Simulation summary

Q: What does DFT-LDA give for CdAgTlS$_{2}$ [P2/c, No. 13]?
A: The reciprocal of the direction-averaged inverse hole effective mass is 0.817 mₑ.

Q: What does r2SCAN meta-GGA give for FePb2C6N6 [P-3] (remark: doubtful)?
A: The reciprocal of the direction-averaged inverse hole effective mass is 1.879 mₑ.

Q: What does r²SCAN+D3(BJ) give for Zn$_{3}$SiO$_{2}$F$_{6}$ [P$\bar{3}$m1, No. 164] (remark: doubtful)?
A: The reciprocal of the direction-averaged inverse hole effective mass is 7.476 mₑ.

Task: estimate the r2SCAN meta-GGA result for Y6ScInN8 [P2/m].
Answer: reciprocal of the direction-averaged inverse hole effective mass 0.492 mₑ

Task: estimate the DFT-LDA result for ZnHgPb$_{3}$S$_{5}$ [R3m, No. 160].
Answer: reciprocal of the direction-averaged inverse hole effective mass 0.335 mₑ

Q: What does r2SCAN meta-GGA give for Rb$_{2}$Cs$_{2}$TeSe [Aem2, No. 39] (remark: doubtful)?
A: The reciprocal of the direction-averaged inverse hole effective mass is 2.703 mₑ.

Task: estimate the mTASK result for C$_{8}$H$_{6}$N$_{2}$S$_{6}$ [P2$_{1}$/c, No. 14].
Answer: reciprocal of the direction-averaged inverse hole effective mass 1.431 mₑ

Q: What does DFT (PBEsol) give for K2AuGaF6 [C2/m] (remark: doubtful)?
A: The reciprocal of the direction-averaged inverse hole effective mass is 7.256 mₑ.

Q: What does DFT (PBEsol) give for NiNa$_{2}$Cl$_{5}$ [I4mm, No. 107] (remark: doubtful: it relaxed to a cell whose proportions differ from the given one's by over 8%)?
A: The reciprocal of the direction-averaged inverse hole effective mass is 1.389 mₑ and the maximum atom-resolved spin moment is 0.649 μ_B.

Q: What does rVV10 give for AlGa3S4Cl4 [Cm] (remark: doubtful)?
A: The reciprocal of the direction-averaged inverse hole effective mass is 1.752 mₑ.

Q: What does r²SCAN+D3(BJ)-ATM give for Sc$_{2}$Sr$_{2}$BaO$_{6}$ [I4/mmm, No. 139]?
A: The reciprocal of the direction-averaged inverse hole effective mass is 1.361 mₑ.

Task: estimate the TPSS result for PbZnCdSe$_{4}$ [I$\bar{4}$, No. 82] (keeping the CdZnSnSe$_{4}$ lattice).
Answer: reciprocal of the direction-averaged inverse hole effective mass 0.168 mₑ

Task: estimate the HSE06+D3 result for C6H16O4P2 [P-1] (at 2 GPa) (remark: doubtful).
Answer: reciprocal of the direction-averaged inverse hole effective mass 1.316 mₑ

Task: estimate the r²SCAN+D3(BJ) result for SeO$_{2}$ [P2$_{1}$2$_{1}$2$_{1}$, No. 19] (remark: doubtful).
Answer: reciprocal of the direction-averaged inverse hole effective mass 4.976 mₑ

Q: What does mBEEF give for RhInF$_{6}$ [R$\bar{3}$, No. 148]?
A: The reciprocal of the direction-averaged inverse hole effective mass is 5.608 mₑ.

Q: What does DFT (PBEsol) give for HfInAlMgO$_{6}$ [R3, No. 146]?
A: The reciprocal of the direction-averaged inverse hole effective mass is 2.930 mₑ.

Q: What does r²SCAN+rVV10 give for C$_{4}$H$_{8}$N$_{10}$O$_{8}$ [P$\bar{1}$, No. 2] (at 4.5 gigapascals)?
A: The reciprocal of the direction-averaged inverse hole effective mass is 3.253 mₑ.

Q: What does WC give for SnMgBr$_{6}$ [P312, No. 149]?
A: The reciprocal of the direction-averaged inverse hole effective mass is 0.486 mₑ.

Q: What does DFT (PBEsol) give for Cs$_{2}$Te$_{3}$ [Cmc2$_{1}$, No. 36] (-1% uniaxial strain parallel to [100])?
A: The reciprocal of the direction-averaged inverse hole effective mass is 0.561 mₑ, the strain-induced change in total energy is 0.336 meV atom⁻¹ and the applied uniaxial stress (σ > 0 for tension) is -0.252 GPa.

Q: What does vdW-DF-C09 give for Ag$_{5}$Se$_{2}$Cl [C2/m, No. 12] (+2.4% biaxial strain parallel to (001), zero out-of-plane strain)?
A: The reciprocal of the direction-averaged inverse hole effective mass is 0.750 mₑ.

Task: estimate the DFT (PBEsol) result for Zn$_{3}$Mg$_{2}$Te$_{2}$O$_{3}$ [P1, No. 1].
Answer: reciprocal of the direction-averaged inverse hole effective mass 1.144 mₑ

Q: What does SOGGA give for Cd$_{2}$TeSO$_{8}$ [P$\bar{4}$m2, No. 115] (at 1 gigapascals) (remark: doubtful: the cell may not be fully relaxed)?
A: The reciprocal of the direction-averaged inverse hole effective mass is 9.239 mₑ.

Q: What does GLLB-SC give for CBr$_{3}$F [Pnma, No. 62] (at 4.5 gigapascals)?
A: The reciprocal of the direction-averaged inverse hole effective mass is 1.765 mₑ.

Q: What does vdW-DF-cx give for NbCa$_{3}$N$_{3}$ [Cmcm, No. 63]?
A: The reciprocal of the direction-averaged inverse hole effective mass is 0.498 mₑ.

Q: What does r2SCAN meta-GGA give for SnZrCa$_{2}$S$_{6}$ [P2$_{1}$/c, No. 14] ((001) biaxial strain, ε = +0.8%)?
A: The reciprocal of the direction-averaged inverse hole effective mass is 0.613 mₑ, the strain-induced change in total energy is 1.188 meV atom⁻¹ and the half-trace of the in-plane stress tensor (compression negative) is 1.128 GPa.

Q: What does r2SCAN meta-GGA give for NbK$_{2}$FrO$_{4}$ [I$\bar{4}$2m, No. 121]?
A: The reciprocal of the direction-averaged inverse hole effective mass is 2.889 mₑ.

Q: What does MVS give for Al$_{2}$GaP$_{2}$As [P3m1, No. 156]?
A: The reciprocal of the direction-averaged inverse hole effective mass is 0.352 mₑ.

Q: What does LAK give for CaC$_{4}$O$_{4}$ [I4$_{1}$/amd, No. 141] (-1.6% uniaxial strain parallel to [100]) (remark: doubtful)?
A: The reciprocal of the direction-averaged inverse hole effective mass is 3.083 mₑ.

Task: estimate the DFT (PBEsol) result for Al$_{2}$RuTi [F$\bar{4}$3m, No. 216] ((111) biaxial strain, ε = +0.75%).
Answer: reciprocal of the direction-averaged inverse hole effective mass 0.607 mₑ, strain-induced change in total energy 1.793 meV atom⁻¹ and half-trace of the in-plane stress tensor (compression negative) 2.696 GPa

Task: estimate the r²SCAN+D3(BJ) result for C8H6BrN3O2 [P-1] (+2.4% biaxial strain in the (001) plane).
Answer: reciprocal of the direction-averaged inverse hole effective mass 2.352 mₑ, strain-induced change in total energy 0.865 meV atom⁻¹ and half-trace of the in-plane stress tensor (compression negative) 0.492 GPa

Task: estimate the rVV10 result for C$_{10}$H$_{10}$F$_{6}$ClN$_{2}$P [C2/m, No. 12] (+1.5% [100]/[010] shear strain) (remark: doubtful).
Answer: reciprocal of the direction-averaged inverse hole effective mass 6.352 mₑ

Q: What does r2SCAN meta-GGA give for CdPbSe$_{2}$ [P6$_{3}$mc, No. 186]?
A: The reciprocal of the direction-averaged inverse hole effective mass is 1.268 mₑ.